compound	symmetry	theory	volume [Å³/atom]
PbCd4S5	C2/m	SevenNet-l3i5 (machine-learned potential)	22.0